Computed values

Formula; System; Functional; Remark; Core-level Hf 4f7/2 binding energy (from the vacuum level of the adsorbate-free surface, calibrated to one measured line) [eV]
hydroxylated monoclinic HfO2 (-111) facet with 2.3 terminal OH and 2.3 μ-OH groups per nm²; "surface Hf atom (bonded to 6 O, and to O of the adsorbate; 1.6 Å below the adsorbate-free surface's top heavy atom; one of 2 alike) beside the adsorbed product of the step O-H* + Si(OEt)4 → O-Si(OEt)3* + EtOH, adsorbate coverage of 0.76 per nm²"; r2SCAN ΔSCF on r2SCAN+rVV10 geometries; "its lab check passed, but had no case like this; its calibration, in a metal, may not carry over; the product may have lower forms; less sure for a transition metal in a compound"; 21.51